Compound & Space group & Functional & Remark & Result \\
\hline
dolerophanite (copper oxysulfate) & - & DFT-r2SCAN & elastically unstable & stiffness matrix element C44 23.0 GPa; stiffness matrix element C55 44.9 GPa; stiffness matrix element C66 20.8 GPa; stiffness matrix element C15 27.9 GPa; stiffness matrix element C25 28.6 GPa; stiffness matrix element C35 54.8 GPa \\
LaAu7Zn5 & Imm2 & DFT-r2SCAN & elastically unstable & stiffness matrix element C11 153 GPa; stiffness matrix element C12 81.7 GPa; stiffness matrix element C13 86.0 GPa; stiffness matrix element C22 147 GPa; stiffness matrix element C23 101 GPa; stiffness matrix element C33 187 GPa \\
triclinic GeVO(PO4) & P-1, no. 2 & r2SCAN+U & - & stiffness matrix element C44 49.1 GPa; stiffness matrix element C55 32.7 GPa; stiffness matrix element C66 42.5 GPa; stiffness matrix element C14 19.5 GPa; stiffness matrix element C15 2.2 GPa; stiffness matrix element C16 2.7 GPa \\
monoclinic Mg3Ag8 & C2/m, no. 12 & DFT-r2SCAN & - & stiffness matrix element C44 50.6 GPa; stiffness matrix element C55 26.3 GPa; stiffness matrix element C66 48.7 GPa; stiffness matrix element C15 -14.8 GPa; stiffness matrix element C25 -0.8 GPa; stiffness matrix element C35 15.4 GPa \\
monoclinic V9Mn2 & C2/m, no. 12 & DFT-r2SCAN & - & stiffness matrix element C44 69.2 GPa; stiffness matrix element C55 90.1 GPa; stiffness matrix element C66 61.1 GPa; stiffness matrix element C15 7.1 GPa; stiffness matrix element C25 -30.6 GPa; stiffness matrix element C35 10.4 GPa \\
monoclinic La3Ga4Ge2 & C2/m, no. 12 & DFT-r2SCAN & - & stiffness matrix element C46 -3.8 GPa \\
Bi2NiScO6 & Pc & r2SCAN+U & - & stiffness matrix element C46 -2.3 GPa \\
cubic ZrRuRhGa & F-43m, no. 216 & DFT-r2SCAN & - & stiffness matrix element C11 337 GPa; stiffness matrix element C12 141 GPa; stiffness matrix element C44 98.3 GPa \\
rhombohedral V2PdC & R-3m, no. 166 & DFT-r2SCAN & - & stiffness matrix element C11 400 GPa; stiffness matrix element C12 132 GPa; stiffness matrix element C13 125 GPa; stiffness matrix element C33 410 GPa; stiffness matrix element C44 74.6 GPa; stiffness matrix element C14 32.3 GPa \\
orthorhombic Tb2TiO5 & Pnma, no. 62 & DFT-r2SCAN & - & stiffness matrix element C44 100 GPa; stiffness matrix element C55 60.5 GPa; stiffness matrix element C66 73.8 GPa \\
orthorhombic MgScZr2N4 & Imma, no. 74 & DFT-r2SCAN & - & stiffness matrix element C44 173 GPa; stiffness matrix element C55 169 GPa; stiffness matrix element C66 144 GPa \\
BaNb2O3(AsO4)2 & R-3m & DFT-r2SCAN & - & stiffness matrix element C11 186 GPa; stiffness matrix element C12 79.2 GPa; stiffness matrix element C13 39.1 GPa; stiffness matrix element C33 96.2 GPa; stiffness matrix element C44 46.8 GPa; stiffness matrix element C14 12.9 GPa \\
Sr3Pt2P4 & C2/m & DFT-r2SCAN & - & stiffness matrix element C11 135 GPa; stiffness matrix element C12 46.9 GPa; stiffness matrix element C13 56.7 GPa; stiffness matrix element C22 173 GPa; stiffness matrix element C23 53.7 GPa; stiffness matrix element C33 151 GPa \\
monoclinic Ba8SrCa2 & C2/m, no. 12 & DFT-r2SCAN & - & stiffness matrix element C11 13.4 GPa; stiffness matrix element C12 8.6 GPa; stiffness matrix element C13 6.7 GPa; stiffness matrix element C22 15.1 GPa; stiffness matrix element C23 7.6 GPa; stiffness matrix element C33 13.6 GPa \\
tetragonal FeCo4 & I4/m, no. 87 & DFT-r2SCAN & - & stiffness matrix element C11 349 GPa; stiffness matrix element C12 99.4 GPa; stiffness matrix element C13 159 GPa; stiffness matrix element C33 287 GPa; stiffness matrix element C44 157 GPa; stiffness matrix element C66 95.0 GPa \\
orthorhombic HfZr2FeRh2Al3 & Amm2, no. 38 & DFT-r2SCAN & - & stiffness matrix element C11 170 GPa; stiffness matrix element C12 130 GPa; stiffness matrix element C13 128 GPa; stiffness matrix element C22 217 GPa; stiffness matrix element C23 97.5 GPa; stiffness matrix element C33 213 GPa \\